Calculated properties

Calculations on the C(i)–Mg(Si) center in 4H-silicon carbide [No. 186] (4H polytype, charge -1, spin 1/2, on the quasi-cubic site of Si, about Cs symmetry, nucleus: C with 1 C at 1.27 Å, 2 Si at 1.79 to 1.95 Å and 1 Mg at 2.22 Å, part of the defect and with the most spin, mean of 2 alike) with HSE06 yield a smallest-magnitude principal value of the ¹³C hyperfine tensor of 57.7 MHz, an A(¹³C) principal value (second largest in magnitude) of 58.8 MHz, a ¹³C hyperfine tensor eigenvalue with the largest absolute value of 142 MHz and a core contribution to A_iso(¹³C) of -28.0 MHz.
With HSE06, we obtain for Pd(C) in diamond (carbon) (charge 0, spin 1, about C3v symmetry, nucleus: C with 3 C at 1.48 to 1.51 Å and 1 Pd at 1.86 Å, 1.86 Å from the atom with the most spin, mean of 3 alike) a smallest-magnitude principal value of the ¹³C hyperfine tensor of 1.72 MHz, an A(¹³C) principal value (second largest in magnitude) of 3.39 MHz, a ¹³C hyperfine tensor eigenvalue with the largest absolute value of 62.7 MHz and a core contribution to A_iso(¹³C) of -24.7 MHz.